Relaxed structures from a DFT study of Sn on Cd's site at the Te core of the 30° Shockley partial in CdTe (F-43m)

They can include metastable forms and reference structures, such as a clean host or a free molecule. Learned potentials proposed many of the starting structures, and made any amorphous part.

The defect in the dipole's cell (Cd287SnTe288, charge +2), relaxed in r2SCAN:
576
Lattice="24.8616 -22.7179 1.0841 23.4425 22.7179 -1.3517 0 0 18.5481" pbc="T T T"
Te 14.406 10.826 -0.655
Cd 33.18 11.862 -0.672
Te 30.521 10.885 -0.555
Te 19.836 7.088 -0.473
Te 27.891 7.086 -0.452
Cd 30.548 8.057 -0.53
Te 22.487 10.86 -0.484
Cd 17.094 11.769 -0.542
Cd 25.166 11.809 -0.488
Te 17.122 14.625 -0.546
Te 25.177 14.648 -0.467
Cd 19.815 15.559 -0.472
Cd 27.853 15.614 -0.514
Cd 27.968 4.255 -0.353
Cd 22.52 8.022 -0.439
Te 19.878 18.408 -0.393
Te 27.905 18.452 -0.436
Cd 22.572 19.372 -0.378
Te 30.876 -0.512 -0.124
Cd 17.669 0.528 -0.097
Cd 25.536 0.47 -0.126
Cd 33.487 0.512 -0.125
Te 20.385 -4.265 0.149
Te 28.425 -4.266 0.074
Cd 31.106 -3.351 0.114
Cd 23.05 -3.315 0.071
Te 36.619 -4.215 0.207
Cd 36.598 -7.098 0.327
Cd 14.993 -3.403 0.279
Te 17.778 -8.044 0.363
Cd 12.412 -7.101 0.606
Cd 39.328 -3.385 0.608
Te 9.735 -8.032 0.721
Te 12.352 -4.272 0.671
Cd 7.134 -3.281 0.831
Te 47.591 -0.501 0.846
Te 39.591 -0.507 0.908
Te 7.332 -0.44 0.896
Cd 44.943 0.469 0.911
Cd 4.658 0.488 1.045
Te 4.891 3.322 1.315
Cd 7.588 4.269 1.334
Cd 39.954 4.375 1.322
Te 7.66 7.111 1.435
Te 39.931 7.178 1.404
Cd 37.233 0.757 1.572
Te 37.253 3.511 1.638
Cd 10.369 7.987 1.569
Cd 34.54 8.128 1.624
Te 34.536 10.942 1.636
Te 13.149 3.247 1.668
Cd 13.069 11.799 1.653
Te 15.779 7.062 1.763
Te 31.904 7.114 1.786
Cd 18.467 8.002 1.842
Te 18.45 10.849 1.784
Te 26.508 10.866 1.829
Cd 21.136 11.788 1.834
Cd 29.176 11.828 1.769
Te 21.157 14.633 1.847
Te 29.178 14.661 1.799
Cd 15.831 4.218 1.867
Cd 31.941 4.293 1.872
Te 23.87 7.082 1.886
Cd 26.541 8.031 1.866
Cd 23.841 15.586 1.855
Te 23.9 18.428 1.933
Cd 26.58 19.403 1.893
Te 21.295 3.302 1.972
Te 29.314 3.29 1.973
Cd 23.966 4.246 1.988
Cd 13.443 0.432 2.079
Te 26.876 -0.493 2.205
Te 34.869 -0.505 2.205
Cd 21.529 0.473 2.188
Cd 29.528 0.465 2.183
Te 18.867 -0.475 2.26
Cd 24.398 -18.446 2.439
Te 24.391 -4.259 2.399
Te 32.497 -4.27 2.446
Cd 19.021 -3.313 2.447
Cd 27.063 -3.327 2.386
Te 21.716 -19.42 2.512
Te 24.471 -15.61 2.528
Cd 27.153 -14.656 2.501
Te 27.178 -11.816 2.527
Cd 29.861 -10.883 2.543
Te 29.853 -8.036 2.501
Cd 24.466 -7.095 2.494
Cd 35.186 -3.373 2.49
Cd 19.178 -14.623 2.624
Te 35.25 -11.871 2.626
Cd 21.829 -10.862 2.574
Te 21.791 -8.03 2.555
Cd 32.541 -7.13 2.552
Te 16.36 -4.253 2.608
Te 19.152 -11.803 2.671
Te 37.946 -8.052 2.662
Cd 16.423 -7.084 2.67
Cd 13.774 -10.854 2.84
Te 13.758 -8.032 2.904
Cd 40.644 -7.151 2.855
Te 40.697 -4.287 2.925
Cd 43.411 -3.365 3.011
Cd 8.402 -7.09 3.051
Te 8.425 -4.26 3.135
Cd 11.087 -3.278 3.055
Te 43.595 -0.517 3.219
Cd 40.983 0.513 3.232
Cd 8.566 0.563 3.256
Te 3.299 -0.472 3.353
Te 11.16 -0.484 3.432
Cd 0.639 0.478 3.427
Te 41.187 3.316 3.623
Te 8.945 3.36 3.66
Cd 38.59 8.115 3.734
Cd 11.687 4.213 3.915
Te 11.706 7.064 3.912
Te 35.904 7.212 3.932
Cd 35.858 4.415 3.969
Te 14.411 10.845 3.986
Cd 33.179 11.861 3.965
Cd 14.401 7.985 4.073
Cd 30.547 8.056 4.108
Te 30.52 10.883 4.082
Cd 17.098 11.779 4.099
Cd 25.162 11.806 4.15
Te 17.125 14.634 4.093
Cd 27.846 15.61 4.124
Te 17.24 3.294 4.194
Te 33.288 3.316 4.197
Te 19.83 7.082 4.169
Te 27.891 7.084 4.186
Cd 22.512 8.017 4.201
Te 22.484 10.856 4.155
Te 25.171 14.644 4.171
Cd 19.818 15.564 4.167
Te 19.879 18.413 4.244
Te 27.891 18.446 4.204
Te 25.315 3.295 4.318
Cd 19.916 4.246 4.274
Cd 27.97 4.254 4.287
Cd 22.573 19.377 4.257
Te 14.936 -0.511 4.421
Te 22.863 -0.481 4.521
Te 30.875 -0.514 4.517
Cd 25.522 0.466 4.509
Cd 33.486 0.512 4.513
Cd 17.552 0.49 4.609
Te 25.719 -19.407 4.747
Cd 28.409 -18.445 4.72
Te 28.426 -4.267 4.715
Cd 23.027 -3.313 4.705
Cd 20.429 -18.435 4.839
Te 28.492 -15.604 4.811
Cd 31.182 -14.665 4.842
Cd 25.838 -10.876 4.848
Te 25.812 -8.036 4.816
Cd 28.492 -7.111 4.816
Te 20.36 -4.251 4.772
Te 36.621 -4.211 4.845
Cd 31.107 -3.354 4.754
Te 20.473 -15.606 4.935
Cd 23.154 -14.651 4.854
Te 23.158 -11.816 4.89
Te 31.216 -11.818 4.862
Cd 33.911 -10.907 4.94
Te 33.917 -8.044 4.881
Cd 20.436 -7.083 4.869
Cd 17.803 -10.858 4.99
Te 17.769 -8.034 4.978
Cd 36.6 -7.094 4.966
Cd 15.027 -3.294 4.959
Te 15.124 -11.788 5.144
Cd 12.415 -7.108 5.244
Cd 39.33 -3.383 5.246
Te 12.399 -4.29 5.333
Te 9.735 -8.036 5.357
Cd 7.12 -3.286 5.468
Te 39.594 -0.506 5.545
Te 47.598 -0.497 5.472
Cd 44.948 0.469 5.544
Te 7.235 -0.446 5.563
Cd 4.587 0.502 5.703
Cd 12.665 0.351 5.891
Te 4.87 3.331 5.958
Cd 7.573 4.273 5.982
Cd 39.955 4.374 5.957
Te 39.932 7.177 6.037
Te 7.654 7.116 6.084
Cd 37.235 0.756 6.207
Te 13.044 3.205 6.208
Cd 10.357 8.008 6.229
Te 37.254 3.511 6.274
Cd 34.538 8.121 6.261
Te 34.532 10.933 6.273
Cd 13.068 11.805 6.294
Te 15.747 6.995 6.391
Te 31.9 7.109 6.423
Te 18.437 10.823 6.42
Cd 29.171 11.82 6.405
Te 29.17 14.651 6.434
Cd 15.755 4.119 6.466
Cd 31.939 4.288 6.509
Te 23.865 7.077 6.524
Cd 18.424 7.968 6.475
Cd 26.536 8.025 6.503
Te 26.502 10.859 6.467
Cd 21.12 11.771 6.471
Te 21.148 14.619 6.485
Cd 23.83 15.577 6.492
Cd 26.565 19.395 6.531
Te 21.281 3.297 6.602
Te 29.313 3.285 6.613
Cd 23.949 4.242 6.624
Te 23.886 18.42 6.571
Te 26.863 -0.495 6.842
Te 34.872 -0.507 6.842
Cd 21.512 0.467 6.829
Cd 29.517 0.46 6.819
Te 18.863 -0.474 6.925
Te 24.377 -4.257 7.031
Cd 27.051 -3.328 7.02
Te 21.718 -19.421 7.147
Cd 24.401 -18.446 7.072
Cd 27.162 -14.661 7.136
Te 29.857 -8.043 7.139
Cd 24.457 -7.093 7.129
Te 32.499 -4.275 7.085
Cd 35.187 -3.375 7.129
Cd 18.996 -3.305 7.082
Te 24.477 -15.61 7.163
Te 27.183 -11.82 7.164
Cd 21.823 -10.855 7.208
Cd 29.868 -10.89 7.182
Te 21.78 -8.024 7.188
Cd 32.545 -7.137 7.196
Cd 19.175 -14.612 7.259
Te 35.246 -11.853 7.276
Te 19.144 -11.791 7.305
Te 37.946 -8.046 7.302
Cd 16.424 -7.096 7.3
Te 16.36 -4.283 7.258
Cd 13.771 -10.866 7.475
Te 13.759 -8.051 7.539
Cd 40.644 -7.149 7.494
Te 40.698 -4.285 7.564
Cd 43.412 -3.363 7.649
Cd 8.394 -7.098 7.684
Cd 11.093 -3.312 7.681
Te 8.418 -4.275 7.765
Te 43.598 -0.515 7.853
Cd 8.531 0.503 7.901
Cd 40.986 0.513 7.869
Te 3.264 -0.48 8.013
Te 11.129 -0.512 8.048
Cd 0.613 0.479 8.075
Te 8.915 3.316 8.299
Te 41.187 3.317 8.261
Cd 38.592 8.105 8.37
Cd 11.661 4.157 8.497
Te 11.698 7.021 8.549
Cd 35.858 4.412 8.606
Te 35.904 7.208 8.569
Te 14.405 10.824 8.62
Cd 33.173 11.848 8.6
Cd 14.388 7.961 8.688
Cd 30.541 8.047 8.745
Te 30.514 10.874 8.719
Cd 17.09 11.766 8.732
Te 17.12 14.622 8.73
Te 17.204 3.244 8.805
Te 33.288 3.313 8.834
Te 19.812 7.059 8.798
Te 27.885 7.077 8.824
Cd 22.493 8.001 8.834
Te 22.472 10.842 8.791
Cd 25.15 11.794 8.786
Te 25.161 14.632 8.807
Cd 19.812 15.556 8.804
Cd 27.836 15.596 8.76
Te 27.875 18.431 8.839
Cd 19.87 4.217 8.891
Cd 27.961 4.247 8.923
Te 19.873 18.406 8.883
Cd 22.566 19.372 8.897
Te 14.866 -0.584 8.955
Te 25.305 3.289 8.952
Te 30.876 -0.517 9.149
Cd 25.508 0.461 9.15
Cd 33.487 0.509 9.148
Te 22.847 -0.484 9.168
Cd 17.422 0.415 9.25
Te 28.423 -4.27 9.345
Cd 23.019 -3.315 9.344
Te 25.707 -19.407 9.388
Cd 28.395 -18.441 9.363
Te 25.81 -8.039 9.447
Cd 28.489 -7.113 9.448
Te 20.352 -4.251 9.409
Cd 31.104 -3.356 9.388
Cd 20.43 -18.435 9.474
Te 28.491 -15.602 9.456
Cd 23.154 -14.652 9.486
Cd 31.185 -14.67 9.494
Te 23.155 -11.817 9.52
Te 31.216 -11.822 9.509
Cd 25.836 -10.879 9.48
Te 33.918 -8.054 9.528
Cd 20.429 -7.082 9.507
Te 36.62 -4.215 9.484
Te 20.472 -15.606 9.567
Cd 17.801 -10.852 9.632
Cd 33.913 -10.919 9.601
Te 17.761 -8.028 9.627
Cd 36.598 -7.098 9.608
Cd 15.028 -3.267 9.606
Te 15.127 -11.798 9.778
Cd 12.402 -7.127 9.87
Cd 39.329 -3.385 9.885
Te 9.725 -8.051 9.991
Te 12.404 -4.319 9.962
Cd 7.106 -3.316 10.096
Te 47.585 -0.501 10.121
Te 7.204 -0.479 10.211
Te 39.596 -0.507 10.182
Cd 44.938 0.469 10.186
Cd 4.571 0.499 10.352
Cd 12.677 0.278 10.461
Te 4.86 3.326 10.597
Cd 7.569 4.247 10.616
Cd 39.955 4.373 10.596
Te 7.66 7.09 10.732
Te 39.93 7.176 10.679
Cd 37.236 0.754 10.845
Te 13.063 3.159 10.796
Te 37.254 3.509 10.912
Cd 10.379 7.94 10.89
Cd 34.537 8.116 10.897
Te 34.531 10.929 10.909
Cd 13.064 11.782 10.929
Te 15.747 6.993 11.019
Cd 29.166 11.816 11.041
Cd 15.753 4.127 11.061
Cd 31.939 4.285 11.145
Te 31.9 7.106 11.06
Cd 18.429 7.962 11.106
Cd 26.526 8.019 11.138
Te 18.433 10.816 11.056
Te 26.497 10.854 11.102
Cd 21.117 11.766 11.107
Te 21.144 14.614 11.122
Te 29.171 14.648 11.069
Cd 23.827 15.572 11.13
Te 21.263 3.289 11.224
Te 29.312 3.284 11.247
Te 23.855 7.068 11.158
Te 23.883 18.415 11.21
Cd 26.563 19.388 11.168
Cd 23.936 4.232 11.255
Te 26.874 -0.499 11.469
Te 34.871 -0.507 11.479
Cd 21.482 0.463 11.471
Cd 29.525 0.459 11.452
Te 18.823 -0.493 11.562
Cd 24.396 -18.446 11.714
Te 24.383 -4.263 11.662
Te 32.496 -4.274 11.721
Cd 19.012 -3.321 11.731
Cd 27.055 -3.332 11.654
Te 21.713 -19.421 11.786
Te 24.47 -15.61 11.8
Cd 27.153 -14.659 11.774
Te 27.176 -11.818 11.801
Cd 21.825 -10.863 11.842
Cd 29.86 -10.886 11.818
Te 21.783 -8.032 11.818
Te 29.852 -8.039 11.775
Cd 24.459 -7.099 11.762
Cd 32.54 -7.134 11.833
Cd 35.185 -3.375 11.766
Cd 19.175 -14.62 11.894
Te 35.251 -11.907 11.926
Te 19.145 -11.799 11.939
Te 37.943 -8.066 11.94
Te 16.358 -4.271 11.913
Cd 16.413 -7.098 11.953
Cd 13.775 -10.886 12.109
Cd 40.639 -7.159 12.13
Te 13.758 -8.07 12.165
Te 40.694 -4.294 12.202
Cd 11.06 -3.227 12.225
Cd 8.397 -7.101 12.316
Cd 43.408 -3.369 12.288
Te 8.419 -4.277 12.398
Te 43.594 -0.52 12.496
Cd 8.657 0.392 12.474
Cd 40.983 0.512 12.509
Te 3.257 -0.486 12.661
Te 11.263 -0.493 12.728
Cd 0.607 0.478 12.718
Te 8.883 3.245 12.942
Te 41.185 3.315 12.899
Cd 11.592 4.051 13.001
Cd 38.59 8.109 13.011
Cd 35.858 4.412 13.243
Te 11.723 6.916 13.223
Te 35.903 7.209 13.207
Cd 33.171 11.843 13.236
Cd 14.395 7.937 13.321
Te 14.4 10.801 13.259
Te 17.2 3.242 13.432
Te 19.81 7.051 13.435
Cd 30.542 8.046 13.38
Te 22.472 10.839 13.427
Te 30.512 10.873 13.354
Cd 17.084 11.755 13.367
Cd 25.151 11.793 13.422
Te 17.117 14.613 13.366
Te 25.164 14.632 13.443
Cd 19.809 15.552 13.441
Cd 27.839 15.596 13.393
Te 33.288 3.315 13.472
Cd 19.883 4.21 13.523
Te 27.885 7.078 13.457
Cd 22.493 7.998 13.471
Te 19.873 18.403 13.52
Te 27.883 18.432 13.475
Cd 22.567 19.369 13.536
Te 25.307 3.289 13.581
Cd 27.963 4.248 13.556
Te 14.837 -0.585 13.829
Te 22.873 -0.491 13.778
Te 30.876 -0.514 13.787
Cd 25.53 0.463 13.775
Cd 33.488 0.51 13.786
Cd 17.5 0.441 13.9
Te 25.708 -19.408 14.028
Cd 28.398 -18.445 14.006
Te 20.373 -4.269 14.045
Te 28.424 -4.267 13.983
Cd 31.104 -3.352 14.024
Cd 23.037 -3.322 13.979
Cd 20.427 -18.436 14.113
Te 28.483 -15.604 14.092
Cd 23.15 -14.653 14.125
Cd 31.172 -14.667 14.118
Te 31.211 -11.821 14.141
Cd 25.833 -10.878 14.118
Te 25.809 -8.038 14.084
Cd 20.442 -7.102 14.144
Cd 28.488 -7.11 14.086
Te 36.618 -4.219 14.119
Te 20.469 -15.607 14.205
Te 23.153 -11.818 14.158
Cd 33.911 -10.923 14.225
Te 33.915 -8.059 14.16
Cd 36.596 -7.102 14.24
Cd 17.802 -10.868 14.266
Te 17.77 -8.042 14.26
Cd 15.031 -3.4 14.272
Te 15.123 -11.793 14.425
Cd 12.408 -7.168 14.497
Te 12.384 -4.352 14.507
Cd 39.327 -3.388 14.52
Te 9.721 -8.055 14.629
Cd 7.112 -3.311 14.725
Te 7.24 -0.471 14.812
Te 39.592 -0.509 14.819
Te 47.588 -0.504 14.767
Cd 44.94 0.467 14.826
Cd 4.598 0.497 14.975
Te 4.879 3.326 15.237
Cd 7.58 4.273 15.248
Cd 39.954 4.374 15.234
Te 39.93 7.177 15.317
Te 7.652 7.107 15.358
Cd 37.234 0.755 15.483
Te 37.253 3.51 15.55
Cd 10.369 7.949 15.508
Cd 34.538 8.122 15.535
Te 34.531 10.935 15.548
Te 13.174 3.117 15.578
Cd 13.064 11.787 15.562
Te 15.754 7.004 15.67
Te 31.901 7.111 15.697
Cd 18.444 7.971 15.745
Te 18.437 10.822 15.693
Te 26.503 10.861 15.739
Cd 21.123 11.771 15.743
Cd 29.173 11.821 15.679
Te 29.172 14.654 15.707
Cd 15.913 4.162 15.763
Cd 31.939 4.29 15.782
Te 23.866 7.078 15.793
Cd 26.537 8.027 15.775
Te 21.15 14.619 15.758
Cd 23.833 15.576 15.766
Te 23.894 18.419 15.846
Cd 26.575 19.394 15.805
Te 21.282 3.3 15.861
Te 29.312 3.288 15.883
Cd 23.956 4.244 15.889
Te 26.872 -0.494 16.11
Te 34.87 -0.507 16.116
Sn 13.479 0.326 16.077
Cd 21.574 0.482 16.092
Cd 29.524 0.463 16.09
Te 18.924 -0.504 16.156
Te 24.39 -4.261 16.303
Cd 27.062 -3.327 16.293
Te 21.713 -19.423 16.423
Cd 24.395 -18.446 16.352
Te 24.468 -15.611 16.438
Cd 27.15 -14.658 16.412
Te 27.174 -11.817 16.438
Te 29.851 -8.037 16.41
Cd 24.464 -7.098 16.402
Te 32.496 -4.271 16.356
Cd 35.185 -3.375 16.401
Cd 19.057 -3.338 16.373
Cd 19.175 -14.62 16.533
Te 35.252 -11.905 16.549
Cd 21.826 -10.866 16.483
Cd 29.857 -10.884 16.452
Te 21.789 -8.034 16.461
Cd 32.539 -7.131 16.463
Te 19.146 -11.799 16.579
Te 37.943 -8.064 16.573
Cd 16.428 -7.145 16.593
Te 16.402 -4.309 16.553
Cd 13.771 -10.868 16.756
Te 13.751 -8.047 16.82
Cd 40.639 -7.158 16.765
Te 40.694 -4.293 16.837
Cd 11.103 -3.413 16.818
Cd 43.408 -3.368 16.924
Cd 8.398 -7.104 16.957
Te 8.416 -4.272 17.035
Te 43.592 -0.52 17.133
Cd 40.981 0.512 17.145
Cd 8.583 0.551 17.057
Te 11.195 -0.598 17.331
Te 3.285 -0.481 17.291
Cd 0.629 0.478 17.354
Te 41.185 3.315 17.536
Te 8.971 3.324 17.563
Cd 38.591 8.113 17.648
Te 11.729 6.962 17.828
Te 35.904 7.212 17.845
Cd 11.715 4.091 17.884
Cd 35.858 4.415 17.881
Cd 14.4 7.968 17.979
Te 17.271 3.314 18.132
Te 33.288 3.317 18.108
Te 25.312 3.296 18.221
Cd 19.962 4.257 18.182
Te 14.977 -0.478 18.4
Te 22.878 -0.483 18.434
Cd 28.402 -18.444 18.64
Te 25.714 -19.407 18.663
Te 28.484 -15.604 18.727
Te 25.812 -8.037 18.724
Cd 28.491 -7.109 18.724
Cd 20.428 -18.437 18.75
Te 20.471 -15.608 18.843
Cd 23.151 -14.653 18.764
Cd 31.169 -14.659 18.757
Te 23.156 -11.818 18.798
Te 31.211 -11.814 18.773
Cd 25.835 -10.876 18.757
Cd 33.909 -10.912 18.848
Te 33.915 -8.049 18.79
Cd 20.448 -7.1 18.784
Cd 17.807 -10.87 18.91
Te 15.125 -11.789 19.061
